Calculated properties

gaseous Nb(SiMe3)Cl4 (name: tetrachloro(trimethylsilyl)niobium) was studied in ωB97M-V//ωB97X-D3(BJ), where its rms radius of the hole orbital for vertical ionization equals 2.0 angstrom.